First-principles data

RPBE on r2SCAN+rVV10 geometries run on a shorted capacitor of polar (Pca21) Hf0.5Zr0.5O2 (001) between Ti-ended TiN(111) electrodes, 8 cation planes thick, ordered alloy, rock-salt TiN strained to fit the film, abrupt single-domain model, polarization counted from cubic fluorite, with 1/2 O added and 1/2 H added for each outermost cation at its top interface, polarized away from the top interface (remark: not checked against measurements; the film became distorted at an interface) finished: Ez in the film (+z along the out-of-plane polarization) = -2.3 MV/cm
r2SCAN+rVV10 run on α-cristobalite SiO2(101) slab with a surface concentration of 4.9 F atoms per nm², ligand transfer F* + CF3COOH → CF3COO* + HF, which hands CF3COO to a top Si atom (originally bonded to 3 O and 1 F), 1.63 nm² surface cell finished: r(O-Si) at the TS, bond formed = 1.75 angstrom, r(H-F) at the TS, bond formed = 1.10 angstrom, r(H-O) at the TS, bond broken = 1.24 angstrom, r(F-Si) at the TS, bond broken = 2.04 angstrom, lower bound on the imaginary frequency of the first-order saddle point = 144 cm^-1